[r²SCAN+rVV10 on rev-vdW-DF2 geometries] unmodified nickel (111), ordered monolayer of the alkyne C8H6 (R-C≡CH → RCC* + ½ H2, R = phenyl), 3.85 molecules per square nanometre, with 2 in the computational cell (remark: not checked against measurements): reaction energy per molecule (from the uncoated surface and the gas, negative if favourable) = -2.31 eV, work function of the uncoated surface = 5.01 eV
[rev-vdW-DF2] unmodified iridium (111), ordered monolayer of the carboxylic acid C3H6O2 (R-COOH → RCOO* + ½ H2, R = ethyl), 3.93 molecules per square nanometre, with 1 in the computational cell (remark: not checked against measurements; a thicker slab probably binds a little more strongly): reaction energy per molecule (from the uncoated surface and the gas, negative if favourable) = -0.91 eV, reaction energy per area (from the uncoated surface and the gas, negative if favourable) = -3.6 eV/nm²
[r²SCAN+rVV10 on rev-vdW-DF2 geometries] unpassivated (110) face of rutile-structured SnO₂, ordered monolayer of the phosphonic acid C12H27O3P (R-PO(OH)2 → RPO3H* + H*, R = dodecyl, H* on a surface anion), 3.11 molecules per square nanometre, with 2 in the computational cell (remark: not checked against measurements; sensitive to the slab's thickness; a proton has passed between the heads, so the equation gives their average form): reaction energy per molecule (from the uncoated surface and the gas, negative if favourable) = -4.62 eV
[optB88-vdW on rev-vdW-DF2 geometries] clean monoclinic ZrO₂(001), ordered monolayer of the sulfonic acid C4H10O3S (R-SO3H → RSO3* + H*, R = butyl, H* on a surface anion), 2.48 molecules per square nanometre, with 2 in the computational cell (remark: not checked against measurements; the surface may rebuild to a lower form; includes a rearrangement of the surface): reaction energy per molecule (from the uncoated surface and the gas, negative if favourable) = -3.25 eV